DFT results

Crystal; Functional; Remark; Energy of the proposed path's top above the adsorbed reactant [eV]
reaction Al(CH3CH(CH2)CH3)2* → Al(CH3CH(CH2)CH3)* + CH3CH(CH2)CH3* on Al-terminated D023-ZrAl3(110); rev-vdW-DF2; "this method missed its lab check; no saddle, as the path falls straight to the products; the top lies below the separated reactants or products"; -0.07